DFT results

formula	symmetry	system	functional	remark	result
CoSi2	Fm-3m	Pt on Co's site near Co on Si's site	PBEsol + defect scattering theory	not checked against measurements	residual resistivity in the dilute limit 25.7 μΩ cm per at.%
hexagonal Ti5Si3	No. 193	vacancy–O complex (V(Ti)–O(i)), V_Ti(6g)	RPBE + defect scattering theory	not checked against measurements; only the initial slope, as a whole at.% may add far less	residual resistivity in the dilute limit (averaged over directions) 77.4 μΩ cm per at.%
tetragonal Al3Hf	No. 139	vacancy–C complex (V(Al)–C(i)), vacancy on the 4d Al site, in a hole beside the vacant site, D022 structure	PBEsol + defect scattering theory	not checked against measurements	residual resistivity in the dilute limit (averaged over directions) 25.9 μΩ cm per at.%
cubic PtAl	No. 198	O at a vacancy of Pt near Pt on Al's site	PBEsol + defect scattering theory	not checked against measurements; only the initial slope, as a whole at.% may add far less	residual resistivity in the dilute limit 205 μΩ cm per at.%